{"formula": "Ba₃Sr₃O₂S₄", "sg": "Cm, No. 8", "xc": "hybrid DFT (HSE06)", "V/N [Å3/atom]": 26.4}